Ta((CH3)3CN)(NH) adsorbed on N-terminated ε-TaN(10-11) by rev-vdW-DF2 -> minimum adsorbate–surface Ta–N distance 2.09 Å, d_min(Ta_ads-Ta_surf) 2.79 Å, minimum adsorbate–surface N–Ta distance 2.04 Å, length of the longest C-C bond within the adsorbed species 1.54 Å, max. Ta-N bond length (adsorbate) 2.04 Å, C–N bond length in the adsorbate 1.48 Å